{"formula": "GaAlAs2", "sg": "Pmc21", "xc": "DFT-PBEsol", "E_form [eV atom⁻¹]": -0.36}
{"formula": "SrK2O2", "sg": "P-3m1", "xc": "DFT-HSE06", "computed direct band gap [eV]": 1.435}
{"formula": "Bi4Ga4HgTe", "sg": "R3m", "case": "constrained to the HgGa4Sb4Te lattice", "xc": "PET-OMat-S (machine-learned potential)", "lowest ω_opt(Γ) (< 0 if imaginary) [cm^-1]": 11.66}
{"formula": "In4CN2O", "sg": "I-42m", "xc": "SCAN", "E_form [eV atom⁻¹]": -0.19}
{"formula": "MgY2Co2", "sg": "Immm", "case": "at 1.5 GPa", "xc": "DFT (LDA)", "average volume per atom [Å³ per atom]": 18.0}
{"formula": "Ba5P4", "sg": "Cmce", "xc": "DFT-PBEsol", "lowest ω_opt(Γ) (< 0 if imaginary) [cm^-1]": 25.17}
{"formula": "ordered InP0.5Sb0.5", "sg": "Cm", "xc": "DFT-PBEsol", "average volume per atom [Å³ per atom]": 29.7}
{"formula": "Ta4FeCo", "sg": "I422", "case": "+3% shear strain between [110] and [001]", "xc": "DFT-r2SCAN", "electronic density of states near the Fermi level (within about 0.2 eV) [states/eV per atom]": 0.938, "energy relative to the unstrained structure [meV/atom]": 2.843, "shear stress [GPa]": 2.002}
{"formula": "ordered ScTe0.5S0.5", "sg": "P63/mmc", "case": "under biaxial strain of -1.2% in the (0001) plane", "xc": "SCAN", "electronic density of states near the Fermi level (within about 0.2 eV) [states/eV per atom]": 0.322, "energy relative to the unstrained structure [meV/atom]": 2.597, "⟨σ_∥⟩ (tension positive) [GPa]": -1.347}
{"formula": "Sb2Se2ICl", "sg": "C2/m", "xc": "r2SCAN+D3(BJ)", "hole eff. mass (directional harmonic avg.) [mₑ]": 0.787, "highest Γ-point phonon frequency of the simulation cell [cm^-1]": 221.4, "excess enthalpy over a mechanical mixture of R-3m SbSeCl and R-3m SbSeI [meV/atom]": -2.163}
{"formula": "Ga2AlZn3Ir6", "sg": "Immm", "xc": "DFT-r2SCAN", "electronic density of states near the Fermi level (within about 0.4 eV) [states/eV per atom]": 0.261, "highest Γ-point phonon frequency of the simulation cell [cm^-1]": 321.7, "excess enthalpy over a mechanical mixture of Fm-3m Ir2ZnGa and Fm-3m Ir2ZnAl [meV/atom]": -1.610}
{"formula": "Sr2Mg2HfScAu4", "sg": "C222", "xc": "optPBE-vdW", "E_form [eV atom⁻¹]": -0.59}
{"formula": "HfTe2", "sg": "P63mc", "case": "external pressure of 1.5 GPa", "xc": "HSE06+D3(BJ)", "computed band-gap energy [eV]": 0.00}
{"formula": "SnGe2STe2", "sg": "Cm", "xc": "MACE-MPA-0 (machine-learned potential)", "average volume per atom [Å³ per atom]": 27.8}
{"formula": "ZnCa2SSe2", "sg": "Cmc21", "xc": "MACE-MPA-0 (machine-learned potential)", "compression modulus [GPa]": 42}
{"formula": "NiCu2Sn4", "sg": "C2/m", "xc": "DFT-PBEsol", "average volume per atom [Å³ per atom]": 18.6}